* In at the Σ5 (310)[001] symmetric tilt grain boundary in fcc Cu, most stable site, one solute atom per 0.81 nm²: r2SCAN meta-GGA nearest Cu neighbour distance from the In solute 2.69 Å, QTAIM charge of the In solute 0.53 e, In solute Voronoi volume 15.2 Å³
* In at the Cu(111)/3C-SiC(111) coincidence interface with Si-terminated SiC, most favorable segregation site, 1 solute per 0.72 nm², supercell with 13:9 surface cells, rotation angle 13.9°, in-plane strains in SiC of -1.4% and -1.4%: r2SCAN meta-GGA (remark: an idealized interface, with no sites tried inside the SiC) nearest Cu neighbour distance from the In solute 2.59 Å, QTAIM charge of the In solute 0.42 e, m_Hirshfeld of the In solute 0.00 μB, In solute Voronoi volume 12.9 Å³